Computed values

cubic Co2Y2O7 (Fd-3m, #227); r2SCAN+U; cell volume per atom: 11 A^3/atom
tetragonal BeZnO2 (I-42d, #122); r2SCAN meta-GGA; electronic part of the relative permittivity at the r²SCAN level: 3.58
rhombohedral SnCaSeS(10-14) surface (R3m, #160); r2SCAN+rVV10; E_surf: 0.4 J m-2
tetragonal GaInIrNiAc(112) surface (P4/nmm, #129); r2SCAN meta-GGA (remark: on (112), next to Ni); dissociative adsorption barrier of gas-phase CH4 (r2SCAN): 0.90 eV; Ea(CH4* dissociation, r2SCAN): 1.10 eV; energy of the CH4 dissociation transition state with the r2SCAN functional: 0.90 eV